BaPbBiTaO6 (Cm) by r2SCAN → mean distance from the Pb site to its 5 nearest neighbours 2.601 Å